DFT-r2SCAN run on Ca2Au (Cmce), -1% uniaxial strain along [100] finished: maximum first-shell Ca–neighbour separation r_max = 2.952 Å
DFT-PBEsol run on CdHgZnS3 (Cm) finished: average electron effective mass = 0.08 m_0
DFT (LDA) run on Pt3Al (P-6m2) finished: average volume per atom = 14.6 Å³ per atom
DFT-PBEsol run on V3PdN (Pm-3m) finished: D(E) averaged from about 0.2 eV below to about 0.2 eV above E_F = 0.953 states/eV per atom, Hill shear modulus = 115.7 GPa, E_VRH = 301.1 GPa, stiffness matrix element C11 = 437.0 GPa, stiffness matrix element C12 = 160.3 GPa, stiffness matrix element C44 = 102.6 GPa